Calculated properties

Q: What does r2SCAN+rVV10 give for Hf0.5Zr0.5O2:Ga (12.5 cat%) in the monoclinic P21/c phase with compensating V_O on 3.12% of sites (clamped to the polar phase's (001) plane at +2% biaxial strain, in its own lowest orientation, one quasi-random Hf14Zr14Ga4O62 cell)?
A: The Z*(Ga), mean is 3.49 e, the Z*(Hf), mean is 5.11 e, the Z*(Zr), mean is 5.15 e and the Z*(O), mean is -2.54 e.

Task: estimate the r2SCAN+rVV10 result for w-GaN:Gd with Gd at 33.3% of cation sites ((0001) film at +1% biaxial strain, one quasi-random Ga32Gd16N48 cell).
Answer: mean Z*_⊥(Ga), perpendicular to c 2.75 e, mean BEC of Ga along c 2.80 e, mean Z*_⊥(Gd), perpendicular to c 3.19 e, mean BEC of Gd along c 3.50 e, mean Z*_⊥(N), perpendicular to c -2.89 e and mean BEC of N along c -3.03 e

Task: estimate the r2SCAN+rVV10 result for tetragonal P42/nmc ZrO2 with Ga substituting 6.25% of the cation sites and charge-compensating vacancies on 1.56% of the O sites (clamped to the polar phase's (111) plane at +1% biaxial strain, in its own lowest orientation, one quasi-random Zr30Ga2O63 cell).
Answer: Z*(Ga), mean 3.30 e, Z*(Zr), mean 5.37 e and Z*(O), mean -2.66 e

Task: estimate the r2SCAN+rVV10 result for the P21/c monoclinic phase of ZrO2 with Ga dopants on 6.25% of cation sites and Ta co-dopants on 6.25% (stress-free, one quasi-random Zr28Ga2Ta2O64 cell).
Answer: Z*(Ga), mean 3.69 e, Z*(Zr), mean 5.30 e, Z*(Ta), mean 6.34 e and Z*(O), mean -2.63 e

Task: estimate the r2SCAN+rVV10 result for wurtzite GaN alloyed with Zn and Hf at 8.33% and 8.33% of the cation sites, respectively ((0001) film at 0% biaxial strain, one quasi-random Ga40Zn4Hf4N48 cell).
Answer: mean Z*_⊥(Ga), perpendicular to c 2.67 e, mean BEC of Ga along c 2.80 e, mean Z*_⊥(Zn), perpendicular to c 1.92 e, mean BEC of Zn along c 2.09 e, mean Z*_⊥(Hf), perpendicular to c 3.49 e and mean BEC of Hf along c 4.16 e

Task: estimate the r2SCAN+rVV10 result for wurtzite GaN alloyed with Mg and Sn at 25% and 25% of the cation sites, respectively (stress-free, one quasi-random Ga24Mg12Sn12N48 cell).
Answer: mean Z*_⊥(Ga), perpendicular to c 2.67 e, mean BEC of Ga along c 2.77 e, mean Z*_⊥(Mg), perpendicular to c 1.86 e, mean BEC of Mg along c 1.98 e, mean Z*_⊥(Sn), perpendicular to c 3.23 e and mean BEC of Sn along c 3.49 e

Task: estimate the r2SCAN+rVV10 result for w-Ga0.75Sc0.25N:Y with Y at 12.5% of cation sites (stress-free, one quasi-random Ga30Sc12Y6N48 cell).
Answer: mean Z*_⊥(Ga), perpendicular to c 2.72 e, mean BEC of Ga along c 2.81 e, mean Z*_⊥(Y), perpendicular to c 3.18 e, mean BEC of Y along c 3.53 e, mean Z*_⊥(Sc), perpendicular to c 3.04 e and mean BEC of Sc along c 3.37 e

Task: estimate the r2SCAN+rVV10 result for wurtzite GaN with Y on 25% of the cation sites (stress-free, one quasi-random Ga36Y12N48 cell).
Answer: mean Z*_⊥(Ga), perpendicular to c 2.69 e, mean BEC of Ga along c 2.77 e, mean Z*_⊥(Y), perpendicular to c 3.20 e, mean BEC of Y along c 3.48 e, mean Z*_⊥(N), perpendicular to c -2.82 e and mean BEC of N along c -2.94 e

Q: What does r2SCAN+rVV10 give for wurtzite GaN alloyed with Ca and Zr at 12.5% and 12.5% of the cation sites, respectively (stress-free, one quasi-random Ga36Ca6Zr6N48 cell)?
A: The mean Z*_⊥(Ga), perpendicular to c is 2.71 e, the mean BEC of Ga along c is 2.80 e, the mean Z*_⊥(Zr), perpendicular to c is 3.78 e, the mean BEC of Zr along c is 4.18 e, the mean Z*_⊥(Ca), perpendicular to c is 2.16 e and the mean BEC of Ca along c is 2.28 e.

Q: What does r2SCAN+rVV10 give for wurtzite GaN with Ca on 33.3% of the cation sites and Ta on 16.7% of the cation sites (stress-free, one quasi-random Ga24Ca16Ta8N48 cell)?
A: The mean Z*_⊥(Ga), perpendicular to c is 2.78 e, the mean BEC of Ga along c is 2.77 e, the mean Z*_⊥(Ta), perpendicular to c is 3.92 e, the mean BEC of Ta along c is 3.87 e, the mean Z*_⊥(Ca), perpendicular to c is 2.17 e and the mean BEC of Ca along c is 2.32 e.

Task: estimate the r2SCAN+rVV10 result for w-Ga0.75Sc0.25N:Gd with Gd at 8.33% of cation sites (stress-free, one quasi-random Ga32Sc12Gd4N48 cell).
Answer: mean Z*_⊥(Ga), perpendicular to c 2.72 e, mean BEC of Ga along c 2.80 e, mean Z*_⊥(Gd), perpendicular to c 3.18 e, mean BEC of Gd along c 3.48 e, mean Z*_⊥(Sc), perpendicular to c 3.05 e and mean BEC of Sc along c 3.35 e

Q: What does r2SCAN+rVV10 give for wurtzite GaN alloyed with Li and P at 8.33% and 8.33% of the cation sites, respectively (stress-free, one quasi-random Ga40Li4P4N48 cell)?
A: The mean Z*_⊥(Ga), perpendicular to c is 2.67 e, the mean BEC of Ga along c is 2.79 e, the mean Z*_⊥(Li), perpendicular to c is 0.93 e, the mean BEC of Li along c is 1.04 e, the mean Z*_⊥(P), perpendicular to c is 3.67 e and the mean BEC of P along c is 3.38 e.

Q: What does r2SCAN+rVV10 give for ZrO2 in the monoclinic P21/c phase, Ga substituting on 3.12% of cation sites and F on 1.56% of anion sites (stress-free, one quasi-random Zr31GaO63F cell)?
A: The Z*(Ga), mean is 3.58 e, the Z*(Zr), mean is 5.28 e, the Z*(O), mean is -2.63 e and the Z*(F), mean is -1.53 e.

Q: What does r2SCAN+rVV10 give for w-GaN:Sc with Sc at 33.3% of cation sites ((0001) film at -3% biaxial strain, one quasi-random Ga32Sc16N48 cell)?
A: The mean Z*_⊥(Ga), perpendicular to c is 2.67 e, the mean BEC of Ga along c is 2.80 e, the mean Z*_⊥(Sc), perpendicular to c is 3.08 e, the mean BEC of Sc along c is 3.18 e, the mean Z*_⊥(N), perpendicular to c is -2.81 e and the mean BEC of N along c is -2.92 e.

Task: estimate the r2SCAN+rVV10 result for w-GaN:Yb with Yb at 33.3% of cation sites (stress-free, one quasi-random Ga32Yb16N48 cell).
Answer: mean Z*_⊥(Ga), perpendicular to c 2.71 e, mean BEC of Ga along c 2.79 e, mean Z*_⊥(Yb), perpendicular to c 2.92 e, mean BEC of Yb along c 3.26 e, mean Z*_⊥(N), perpendicular to c -2.78 e and mean BEC of N along c -2.94 e

Q: What does r2SCAN+rVV10 give for Pca2₁ Hf0.5Zr0.5O2 with 6.25% Ga on cation sites, compensated by vacancies on 1.56% of O sites ((001) film at -1% biaxial strain, one quasi-random Hf15Zr15Ga2O63 cell)?
A: The Z*(Ga), mean is 3.51 e, the Z*(Hf), mean is 5.21 e, the Z*(Zr), mean is 5.30 e and the Z*(O), mean is -2.61 e.

Q: What does r2SCAN+rVV10 give for ZrO2:Ga (12.5 cat%) in the monoclinic P21/c phase with compensating V_O on 3.12% of sites (clamped to the polar phase's (111) plane at +2% biaxial strain, in its own lowest orientation, one quasi-random Zr28Ga4O62 cell)?
A: The Z*(Ga), mean is 3.49 e, the Z*(Zr), mean is 5.24 e and the Z*(O), mean is -2.59 e.

Q: What does r2SCAN+rVV10 give for w-Ga0.75Sc0.25N:La with La at 12.5% of cation sites (stress-free, one quasi-random Ga30Sc12La6N48 cell)?
A: The mean Z*_⊥(Ga), perpendicular to c is 2.73 e, the mean BEC of Ga along c is 2.83 e, the mean Z*_⊥(La), perpendicular to c is 3.81 e, the mean BEC of La along c is 4.04 e, the mean Z*_⊥(Sc), perpendicular to c is 3.11 e and the mean BEC of Sc along c is 3.40 e.